DFT results

amorphous Si3N4 with 4.3 NH2 and 4.3 NH per nm², reaction N-H* + HfCp(NMe2)3 → N-Hf(C5H5)(NMe2)2* + HNMe2 (HfCp(NMe2)3 = (cyclopentadienyl)tris(dimethylamido)hafnium) at a full inhibitor layer of hexafluoroacetylacetone (enol) (bound by Hhfac + NH2* → C5HO2F6* + NH3; 1.7 per nm²), 1.16 nm² cell by optB88-vdW//r2SCAN+rVV10 (remark: not checked against measurements; an unconfirmed saddle; its edge-sharing tetrahedra may be unusually reactive; one patch of a glass that a learned potential made; the slab has a lower form) => ETS − E(separated reactants) 1.02 eV, activation barrier relative to the adsorbed state 1.95 eV, ΔETS, inhibited minus uninhibited surface, each at its best site 1.64 eV
amorphous SiO2 surface with an OH density of 4.1 nm⁻², reaction [C2H3O2]* + HfCp2Me2 → Me* + [C2H3O2]Hf(C5H5)2Me (HfCp2Me2 = bis(cyclopentadienyl)dimethylhafnium) at a full inhibitor layer of acetic acid (bound by AcOH + OH* → C2H3O2* + H2O; 3.4 per nm²), less one molecule per cell,, A = 1.45 nm² per cell by r2SCAN+rVV10 (remark: not checked against measurements; from a constrained structure, not a true saddle; one patch of a glass that a learned potential made; the slab has a lower form; the true top may be higher) => ETS − E(separated reactants) 1.00 eV, activation barrier relative to the adsorbed state 1.77 eV
bare (110) face of molybdenum, reaction InMe3 → InMe2* + Me* (InMe3 = trimethylindium) at a full inhibitor layer of butanethiol (bound by BuSH → C4H9S* + ½ H2; 5.9 per nm²), less one molecule per cell,, A = 1.54 nm² per cell by r2SCAN+rVV10 (remark: not checked against measurements; the inhibitors move aside, over an unknown barrier; the top may be a constrained point on the way into the layer) => ETS − E(separated reactants) 0.28 eV
amorphous TiO2 surface with an OH density of 4.1 nm⁻², reaction O-H* + HfCl4 → O-HfCl3* + HCl at a full inhibitor layer of butylphosphonic acid (bound by BuPO3H2 + OH* → PC4H10O3* + H2O; 3.4 per nm²), A = 1.46 nm² per cell by ωB97M-V//r2SCAN+rVV10 (remark: not checked against measurements; a surface atom is drawn up, over an unknown barrier; from a constrained structure, not a true saddle; one patch of a glass that a learned potential made) => ETS − E(separated reactants) 1.57 eV, activation barrier relative to the adsorbed state 3.37 eV, ΔETS, inhibited minus uninhibited surface, each at its best site 3.00 eV
amorphous Ta2O5 surface with an OH density of 4.7 nm⁻², reaction O-H* + Ru(tmm)(CO)3 → O-Ru(CO)3(tmm·H)* (Ru(tmm)(CO)3 = tricarbonyl(trimethylenemethane)ruthenium) at a full inhibitor layer of (dimethylamino)trimethylsilane (bound by SiMe3(NMe2) + H* → SiC3H9* + C2H7N; 3.9 per nm²), A = 1.27 nm² per cell by HSE06-D3(BJ)//r2SCAN+rVV10 (remark: not checked against measurements; a structure isn't fully relaxed; from a constrained structure, not a true saddle; one patch of a glass that a learned potential made; the slab has a lower form) => ETS − E(separated reactants) 5.92 eV, activation barrier relative to the adsorbed state 6.49 eV, ΔETS, inhibited minus uninhibited surface, each at its best site 5.79 eV
LaAlO3 (amorphous), reaction La-O + NH3 → La-NH2 + H-O of one molecule with one La-O bond, average of 3 typical bonds by r2SCAN on r2SCAN+rVV10 geometries (remark: barely checked against measurements; a learned potential made the glass; probably about 0.2 eV too low, to judge by coupled cluster on molecules; the search is unsure in glasses with a metal; at some sites the attacked bond doesn't fully break; at some sites a higher saddle may lie on the way) => energy of the transition state with respect to the separated reactants (free molecule and glass) 2.14 eV
Si28B6P4O75 glass (a borophosphosilicate with Si, B and P in the atomic proportions 14:3:2), reaction P=O + HF → P(F)-OH of one molecule with one P=O bond, one typical site, bond length 1.45 Å, first shell of attacked P: O at 1.45, 1.54, 1.57, 1.60 Å, first shell of double-bonded O: 1 P by r2SCAN+rVV10 (remark: barely checked against measurements; the glass is a bond-switching model; other bonds change too; probably about 0.2 eV too low, to judge by coupled cluster on molecules; the highest of 2 saddles) => energy of the transition state with respect to the separated reactants (free molecule and glass) 0.28 eV, activation energy relative to the molecule's lowest-energy state next to the bond 0.56 eV
fluorinated (-111)-oriented slab of monoclinic HfO2 with 18.3 × 10¹⁴ fluorine atoms per cm², ligand transfer F* + BCl3 → Cl* + BFCl2, which hands Cl to a top Hf atom (originally bonded to 5 F and 3 O; already with 2 Cl in place of as many F; already 2.8 Å from its original site), surface area of 1.31 nm² per cell by HSE06-D3(BJ)//r2SCAN+rVV10 (remark: r2SCAN+rVV10 missed its lab check on barriers; a higher saddle may lie on the way; other bonds change too; the saddle covers only a later part of the step; the starting surface has a lower form; the surface is metastable, as it has a lower form) => transition-state energy vs. reactants at infinite separation -0.48 eV
bare (110) face of tungsten, reaction Mo(cht)(CO)3 → C10H7MoO3* + H* (by C-H scission; Mo(cht)(CO)3 = tricarbonyl(cycloheptatriene)molybdenum) at a full inhibitor layer of acetylacetone (enol) (bound by Hacac → C5H7O2* + ½ H2; 2.7 per nm²), less one molecule per cell,, A = 1.48 nm² per cell by r2SCAN+rVV10 (remark: not checked against measurements) => ETS − E(separated reactants) -3.64 eV, activation barrier relative to the adsorbed state 0.51 eV, ΔETS, inhibited minus uninhibited surface, each at its best site 2.47 eV, reaction energy to the adsorbed products, relative to the separated reactants -4.38 eV
hydrogenated a-C containing 36 atom % H (C96H54 supercell), reaction C=C + HF → C(F)-CH of one molecule with one C=C bond, lowest identified by screening such bonds by r2SCAN+rVV10 (remark: barely checked against measurements; the glass is a bond-switching model; probably about 0.2 eV too low, to judge by coupled cluster on molecules) => energy of the transition state with respect to the separated reactants (free molecule and glass) 0.49 eV
TiN(100) (clean surface), reaction [C6H6N]* + TiCl4 → Cl* + [C6H6N]TiCl3 at a full inhibitor layer of aniline (bound by aniline → C6H6N* + ½ H2; 4.5 per nm²), A = 1.78 nm² per cell by r2SCAN+rVV10 (remark: not checked against measurements; from a constrained structure, not a true saddle; the true top may be higher) => ETS − E(separated reactants) 1.87 eV
amorphous Al2O3 surface with an OH density of 7.2 nm⁻², reaction O-H* + Hf(NMe2)4 → O-Hf(NMe2)3* + HNMe2 (Hf(NMe2)4 = tetrakis(dimethylamido)hafnium) at a full inhibitor layer of aniline (bound by aniline + OH* → C6H6N* + H2O; 4.5 per nm²), A = 1.11 nm² per cell by HSE06-D3(BJ)//r2SCAN+rVV10 (remark: not checked against measurements; from a constrained structure, not a true saddle; one patch of a glass that a learned potential made; the slab has a lower form) => ETS − E(separated reactants) 9.27 eV, activation barrier relative to the adsorbed state 10.03 eV
bare (0001) face of ruthenium, reaction Hf(OiPr)4 → C12H27HfO4* + H* (by C-H scission; Hf(OiPr)4 = tetraisopropoxohafnium) at a full inhibitor layer of aniline (bound by aniline → C6H6N* + ½ H2; 1.9 per nm²), less one molecule per cell,, A = 1.57 nm² per cell by optB88-vdW//r2SCAN+rVV10 (remark: not checked against measurements) => ETS − E(separated reactants) -1.47 eV, activation barrier relative to the adsorbed state 0.92 eV, ΔETS, inhibited minus uninhibited surface, each at its best site 0.66 eV, reaction energy to the adsorbed products, relative to the separated reactants -2.13 eV
bare (111) face of copper, reaction HfCp(NMe2)3 → Hf(C5H5)(NMe2)2* + NMe2* (HfCp(NMe2)3 = (cyclopentadienyl)tris(dimethylamido)hafnium) at a full inhibitor layer of butylamine (bound by BuNH2 → C4H10N* + ½ H2; 6.1 per nm²), A = 1.48 nm² per cell by optB88-vdW//r2SCAN+rVV10 (remark: not checked against measurements; a surface atom is drawn up, over an unknown barrier; an inhibitor lifts off the surface, over an unknown barrier; from a constrained structure, not a true saddle; includes a rearrangement of the surface) => ETS − E(separated reactants) 1.92 eV, activation barrier relative to the adsorbed state 2.58 eV, ΔETS, inhibited minus uninhibited surface, each at its best site 2.31 eV
Si44N62H26 supercell representing amorphous SiN:H with 20 at% H, reaction Si-N + CH3OH → Si-OCH3 + H-N of one molecule with one Si-N bond, for one typical Si–N bond of length 1.74 Å, Si bound to 1 H and 3 N, departing N bound to 3 Si, Si–N–Si angles of 111° and 126° to this bond by PBE0-D3(BJ) on r2SCAN+rVV10 geometries (remark: barely checked against measurements; the glass is a bond-switching model; probably about 0.2 eV too low, to judge by coupled cluster on molecules; the attacked bond doesn't fully break) => energy of the transition state with respect to the separated reactants (free molecule and glass) 2.37 eV, activation energy relative to the molecule's lowest-energy state next to the bond 1.16 eV
amorphous Al2SiO5, reaction Al-O + H2O → Al-OH + H-O of one molecule with one Al-O bond, mean over 3 typical bonds by rev-vdW-DF2 on r2SCAN+rVV10 geometries (remark: barely checked against measurements; a learned potential made the glass; probably about 0.2 eV too low, to judge by coupled cluster on molecules; the search is unsure in glasses with a metal; at some sites the attacked bond doesn't fully break) => energy of the transition state with respect to the separated reactants (free molecule and glass) 1.78 eV